Calculated properties

W(110)/w-Al<sub>0.67</sub>Sc<sub>0.33</sub>N(0001)/W(110) capacitor in short circuit, 8 cation planes thick, ordered alloy with zigzag chains of the rarer cation, bcc W strained to fit the film, abrupt single-domain model, with 1 N added for each outermost cation at its top interface, polarized away from the top interface | RPBE on r²SCAN+rVV10 geometries (remark: the same calculation in HSE06 missed its lab check; an electrode reconstructed) | electron barrier (interface that the polarization points away from) 2.15 eV | electron barrier (interface that the polarization points toward) 1.16 eV | hole barrier (interface that the polarization points away from) 0.52 eV | hole barrier (interface that the polarization points toward) 1.51 eV
amorphous gallium-zinc oxide (2:1 Ga:Zn), Ga atom (neighbours O at 1.82, 1.83 and 1.94 Å; H at 1.60 Å; nearest metal Zn at 2.79 Å; 1.6 Å from the defect) at an O vacancy holding two H (charge 0; as two H on metals; the missing O was bonded to 2 Ga and 2 Zn; nearest metals Ga at 2.2 Å, Ga at 2.4 Å, Zn at 2.5 Å, Zn at 2.6 Å and Ga at 3.6 Å) | LAK ΔSCF on r²SCAN geometries (remark: not checked against measurements; a learned potential made the glass) | core-level Ga 2p binding-energy shift (relative to its element's mean in the defect-free film) -0.02 eV
amorphous indium-gallium oxide (2:1 In:Ga), In atom (bonded to 6 O; 3.17 Å from the defect) at an O vacancy (charge +2; the missing O was bonded to 3 In and 1 Ga; nearest metals In at 2.3 Å, Ga at 2.4 Å, In at 2.5 Å, In at 3.2 Å and Ga at 3.5 Å) | r2SCAN (remark: not checked against measurements; a learned potential made the glass; without the cell's charged background, about 0.2 eV higher per unit of positive charge; with the core hole its sign may differ) | initial-state In 1s binding-energy shift (relative to its element's mean in the defect-free film) 0.13 eV | initial-state In 1s binding-energy shift (relative to the same atom without the defect) 0.21 eV
gaseous Sn(NMe2)2, name: bis(dimethylamido)tin | G0W0@ωB97X-D3(BJ)//ωB97X-D3(BJ) | binding energy of occupied level 1 (counted from the highest, with levels of like energy grouped) 7.7 eV
*Rh(CH<sub>2</sub>CHCH<sub>2</sub>)<sub>3</sub> → *Rh(CH<sub>2</sub>CHCH<sub>2</sub>)<sub>2</sub>(CH<sub>2</sub>CHCH) + *H on CO*-precovered Rh(111), 7.6 CO* nm⁻², periodic surface cell of 1.57 square nanometres | rev-vdW-DF2 (remark: this method missed its lab check on clean surfaces' barriers; an adsorbed state may be short-lived) | activation barrier from the adsorbed reactant 0.50 eV
clean GaAs(110) surface after uptake of 22.2 F atoms/nm², in-plane supercell area: 1.35 nm2 | r²SCAN+rVV10 (remark: a rebuilt layer, which a real surface needn't reach) | mean Bader charge (added F bonded to 2 Ga) -0.76 e | mean F-Ga bond length (added F bonded to 2 Ga) 1.947 Å
Si<sub>0.5</sub>Ge<sub>0.5</sub>(100), each dimer Si-OH/Ge-H, with the orientation alternating between the two sides of the row, reaction O-H* + Si2Cl6 → O-Si(SiCl3)Cl2* + HCl (first ligand exchange; SiCl3 = trichlorosilyl), 1.22 nm² simulation cell | ωB97M-V//r²SCAN+rVV10 (remark: not checked against measurements; one random arrangement of the alloy) | adsorption energy before reaction (negative if bound) -0.70 eV | reaction energy (from the separated reactants to the separated products) -0.72 eV | reaction energy (from the separated reactants to the separated products, at the best site found) -0.81 eV | reaction energy (from the separated reactants to the adsorbed products, before desorption) -1.02 eV | desorption energy of the gaseous product 0.29 eV
2H-AlN, Ta substituting for Al (Ta<sub>Al</sub>), charge 0, spin 1, about C3v symmetry, nucleus: Al with 4 N at 1.89 to 1.97 Å, 4.62 Å from the atom with the most spin | r²SCAN on HSE06 geometries | quadrupole coupling eQVzz/h of ²⁷Al 5.60 MHz | net spin on the atom (in its Voronoi cell) 0.004 electrons
the reaction Al(C2H5)2(acac)* → Al(C2H5)2* + acac* on Al-terminated NiAl(100), acac: acetylacetonate | optB88-vdW//rev-vdW-DF2 (remark: the same calculation in rev-vdW-DF2 missed its lab check; only an estimate, as no saddle converged) | activation barrier from the adsorbed reactant 1.08 eV | energy of the transition state relative to the gas-phase reactant -2.29 eV
one H2O molecule on free-standing graphene with a trivacancy, at the bottom of the physisorption potential well | RPBE-D3(0) on r²SCAN+rVV10 geometries (remark: the molecule can also react with the sheet) | net spin moment 1 μB
monoclinic ZrO2 in P21/c, As on O's site, on the O site with 4 Zr neighbours at a mean 2.21 Å, net spin 0 μB at charge +5 and 1 μB at charge +4, in a metastable form at charge +5 | r2SCAN (remark: it has rearranged away from the named sites; one charge is never the lowest (negative U); an unsure charge correction; this method missed its lab check) | transition level above valence band (+5/+4) 0.99 eV | transition level below conduction band (+5/+4) 3.16 eV
amorphous indium gallium zinc oxide with an atomic ratio of In:Ga:Zn = 1:4:1, Ga atom (bonded to 6 O; to 5 O without the defect; 2.53 Å from the defect) at an O vacancy holding two H (charge +2; as one H on metal and a hydroxyl; the missing O was bonded to 1 In, 1 Ga and 2 Zn; nearest metals Zn at 1.9 Å, Zn at 2.0 Å, Ga at 2.2 Å, In at 2.4 Å and Ga at 3.5 Å) | r2SCAN (remark: not checked against measurements; a learned potential made the glass; the structure isn't a minimum in HSE06; without the cell's charged background, about 0.2 eV higher per unit of positive charge; with the core hole its sign may differ) | initial-state Ga 1s binding-energy shift (relative to its element's mean in the defect-free film) 0.43 eV | initial-state Ga 1s binding-energy shift (relative to the same atom without the defect) 0.39 eV
hydroxylated monoclinic HfO2(-111), with 2.3 terminal OH, 2.3 bridging OH and 2.3 H2O per nm², O atom (bonded to Ru; accepting an H bond from O) of intact adsorbed RuO4, coverage 0.76 per nm² | r²SCAN ΔSCF on r²SCAN+rVV10 geometries (remark: not checked against measurements; a bond of the surface opens; less sure, as electrons probably drifted into a level that the hole pulls down) | core-level O 1s binding-energy shift (relative to O bonded to Ru in gaseous RuO4) -3.92 eV | final-state (screening) part of the O 1s shift (relative to O bonded to Ru in gaseous RuO4) -2.40 eV
InGaZnO4 in P2/m, interstitial O next to interstitial O, with its cations ordered, net spin 0 μB at charge 0 and 1 μB at charge -1, in a metastable form at charge 0 | r2SCAN (remark: a lower electronic state was found; it has rearranged away from the named sites; one charge is never the lowest (negative U); the pair isn't bound at some charges; one vibration describes it poorly; such barriers missed their lab check, and real ones can be far lower) | classical capture barrier from the configuration-coordinate curves (electron capture at charge 0) 0.90 eV | classical capture barrier from the configuration-coordinate curves (hole capture at charge -1) 0.06 eV
gaseous ScCp, name: (cyclopentadienyl)scandium | binary-encounter-Bethe (BEB) theory on G0W0 levels//ωB97X-D3(BJ) (remark: not checked against measurements) | total electron-impact ionization cross section at 50 eV 17.0 Å² | total electron-impact ionization cross section at 70 eV 17.3 Å² | total electron-impact ionization cross section at 100 eV 16.4 Å² | total electron-impact ionization cross section at 200 eV 12.7 Å² | total electron-impact ionization cross section at 500 eV 7.36 Å² | total electron-impact ionization cross section at 1000 eV 4.44 Å²
one Cl atom on free-standing graphene with a divacancy whose 4 rim atoms are replaced by N and O in turn | HSE06-D3(BJ) on r²SCAN+rVV10 geometries (remark: r2SCAN+rVV10 missed the one such barrier measured; bonds of the sheet break open; partly strain, at r2SCAN+rVV10's lattice constant) | energy relative to the free atom (at the transition state for passing through) 1.53 eV | energy relative to ½ Cl2 (at the transition state for passing through) 2.84 eV | energy relative to an adatom on the pristine sheet (at the transition state for passing through) 2.21 eV
W2N in I41/amd, Mn on N's site | r2SCAN (remark: not checked against measurements; the host's order may not be its lowest; the ideal crystal is unstable in this method) | solution energy (against bulk Mn and N2) 5.20 eV
amorphous indium gallium zinc oxide with an atomic ratio of In:Ga:Zn = 1:2:1, O atom (neighbours Ga at 1.79 Å (which has 4 O), Ga at 1.92 Å (4 O), In at 2.10 Å (6 O); 3.71 Å from the defect) at an O vacancy holding one H (charge -1; as H on metal; the missing O was bonded to 1 In and 2 Ga; nearest metals Ga at 1.9 Å, Ga at 1.9 Å, Zn at 3.0 Å, Ga at 3.1 Å and Ga at 3.2 Å) | LAK on r²SCAN geometries (remark: such values missed their lab check; a learned potential made the glass; it may ionize in a larger cell; metals trap two of the electrons, and in HSE06 such forms are almost never as stable as charge +1; includes a lasting rearrangement of the glass) | quadrupole coupling C_Q of ¹⁷O 3.89 MHz | field-gradient asymmetry η 0.52
amorphous gallium-zinc oxide (5:1 Ga:Zn), O atom (bonded to 3 Ga; 2.35 Å from the defect) at interstitial H (charge -1; as H on metal; nearest metals Zn at 1.7 Å, Ga at 1.7 Å, Ga at 2.6 Å, Ga at 2.6 Å and Ga at 3.3 Å) | r2SCAN (remark: not checked against measurements; a learned potential made the glass; usually not the lowest form at this charge; without the cell's charged background, about 0.2 eV higher per unit of positive charge; with the core hole its sign may differ) | initial-state O 1s binding-energy shift (relative to its element's mean in the defect-free film) 0.59 eV | initial-state O 1s binding-energy shift (relative to the same atom without the defect) -0.36 eV
amorphous indium gallium zinc oxide with an atomic ratio of In:Ga:Zn = 3:2:1, O atom (bonded to 2 Ga and 1 Zn; 2.86 Å from the defect) at interstitial H (charge -1; as H on metal; nearest metals Zn at 1.7 Å, In at 1.8 Å, In at 2.6 Å, In at 3.3 Å and Ga at 3.7 Å) | LAK on r²SCAN geometries (remark: such values missed their lab check; a learned potential made the glass; usually not the lowest form at this charge) | quadrupole coupling C_Q of ¹⁷O 4.60 MHz
HCN(ads) on (Al,Co)-terminated CoAl(110) with I preadsorbed at 2.2 nm⁻², periodic surface cell of 0.91 square nanometres | r²SCAN+rVV10//rev-vdW-DF2 (remark: the same calculation in rev-vdW-DF2 missed its lab check on clean surfaces; the slab's lower magnetic state isn't used) | adsorption energy (negative if bound) -2.79 eV | change in adsorption energy from the clean surface (positive if weaker) -0.12 eV
dried amorphous SiO2, with strained, exposed Si and 1.4 free OH per nm², reaction O-H* + AlMe3 → O-AlMe2* + CH4 (first ligand exchange), 1.45 nm² simulation cell | rev-vdW-DF2//r²SCAN+rVV10 (remark: not checked against measurements; one patch of a glass that a learned potential made) | adsorption energy before reaction (negative if bound) -0.86 eV | reaction energy (from the separated reactants to the separated products) -2.16 eV | reaction energy (from the separated reactants to the adsorbed products, before desorption) -2.24 eV | desorption energy of the gaseous product 0.08 eV
amorphous In-Zn oxide (In:Zn = 1:2), O atom (neighbours Zn at 1.94 Å (which has 4 O), Zn at 1.95 Å (4 O), Zn at 1.96 Å (4 O), In at 2.12 Å (6 O)), defect-free, quenched sample 1, 1 eV broadening, energy scale calibrated to ZnO's measured peak | LAK with a full core hole on r²SCAN geometries (remark: such values missed their lab check; a learned potential made the glass) | onset of the O K-edge absorption (where the cross-section reaches 0.25 Mb) 532.12 eV | centroid of the O K-edge absorption (over 528 to 548 eV) 539.00 eV | peak energy of the O K-edge absorption (1st of 3 peaks) 534.0 eV | peak energy of the O K-edge absorption (2nd of 3 peaks) 539.4 eV | peak energy of the O K-edge absorption (3rd of 3 peaks) 545.7 eV
ordered Hf<sub>0.5</sub>Zr<sub>0.5</sub>O<sub>2</sub> in Cmmm, Ce substituting for Zr (Ce<sub>Zr</sub>) | HSE06 (remark: less sure for a partly filled d or f shell; the host's gap may be too narrow; not checked against measurements) | transition level above valence band (0/-1) 3.40 eV | transition level below conduction band (0/-1) 1.96 eV
rutile (TiO<sub>2</sub>), Mg substituting for Ti adjacent to Al substituting for Ti (Mg<sub>Ti</sub>–Al<sub>Ti</sub>), charge 0, spin 1/2, about C1 symmetry, nucleus: Ti with 6 O at 1.80 to 2.11 Å, 3.93 Å from the atom with the most spin | DD-PBE0 on HSE06 geometries (remark: a lower, rearranged state exists) | isotropic ⁴⁷Ti hyperfine coupling a -0.97 MHz | axial ⁴⁷Ti hyperfine coupling b (A∥ = a + 2b) -0.31 MHz | net spin on the atom (in its Voronoi cell) 0.000 electrons
silicon dangling bond back-bonded to three oxygen atoms near the interface of SiO<sub>2</sub> with Si(001), 3.1 Å into the amorphous SiO2 from interface 1, total charge 0, reaction: Si• + HCl → Si-Cl + H | HISS + transition-state theory with a kT/h prefactor (remark: one path at one site in one model; not checked against measurements) | log10 of the zero-point-corrected forward rate per second (at 125 °C) 6.7 | log10 of the zero-point-corrected forward rate per second (at 400 °C) 9.5 | log10 of the zero-point-corrected reverse rate per second (at 125 °C) -0.8 | log10 of the zero-point-corrected reverse rate per second (at 400 °C) 5.0
Si(111)-(2×2) adatom and rest-atom structure, clean, etch step CH3F(g) → CH3 (on 1 Si) + F (on 1 Si) (CH3F breaking its C-F bond), in-plane supercell area: 1.54 nm2 | r²SCAN+rVV10 | zero-point correction to the activation barrier (from the adsorbed state) -0.03 eV | zero-point correction to the transition-state energy (relative to the separated reactants) 0.00 eV | zero-point correction to the adsorption energy before reaction 0.02 eV | zero-point correction to the reaction energy (from the separated reactants to the product) 0.00 eV
amorphous indium-zinc oxide (5:1 In:Zn), In atom (bonded to 5 O; 3.78 Å from the defect) at an O vacancy (charge 0; the missing O was bonded to 3 In; nearest metals In at 1.6 Å, In at 1.9 Å, In at 2.1 Å, In at 3.6 Å and In at 3.6 Å) | HSE06 on r²SCAN geometries (remark: such values missed their lab check, which had only other elements; a learned potential made the glass) | quadrupole coupling C_Q of ¹¹⁵In 242 MHz
zircon-type HfSiO<sub>4</sub>, vanadium substituting for Hf, charge -1, spin 1, about Cs symmetry, nucleus: O with 1 Si at 1.62 Å, 1 V at 2.01 Å and 1 Hf at 2.20 Å, 2.01 Å from the atom with the most spin | r²SCAN on HSE06 geometries (remark: in a test radical the isotropic part was over 25% off the all-electron value) | isotropic ¹⁷O hyperfine coupling a 2.48 MHz | axial ¹⁷O hyperfine coupling b (A∥ = a + 2b) -0.78 MHz
cubic AlP, Ba substituting for Al (Ba<sub>Al</sub>) | r²SCAN with HSE06 band edges (remark: this method missed its lab check) | lowest stable charge -1 e
(110) surface of rutile SnO<sub>2</sub>, bare before adsorption, with 3.1 H per square nanometre, removal of one surface atom as H2O(g), in-plane supercell area: 1.29 nm2 | RPBE//r²SCAN+rVV10 (remark: not checked against measurements; a rebuilt layer, which a real surface needn't reach; an upper bound; electrons probably enter the slab's conduction band, so it's sensitive to the cell and method; sensitive to the slab's thickness) | removal energy (at the easiest site found, with any ligands taken from the surface) 1.58 eV
H interstitial in the interfacial region of HfO<sub>2</sub> on In-terminated (001) InAs, 2.1 Å into the InAs from interface 1, the upper cation-terminated (001) face of InAs against HfO2, bonded to 1 As at charge +1, bonded to 1 In at charge -1 | HSE06 (remark: one site in one model; one charge is only metastable; this method missed its lab check; includes rebonding) | mass-weighted displacement ΔQ between the charge states (0/-1) 14.4 amu^½ Å